Simulation summary

We ran N12 on the Co_{Cu} defect in AgCuAl6 (No. 225) (1 in 4) and found that its mean density of states in a window of roughly ±0.4 eV centred on EF is 0.396 states/eV per atom.

When the (110) surface of TiTaW2 (No. 216) (9.0 Å film) is calculated with EAM (force field), the surface energy σ is 2.08 J/m².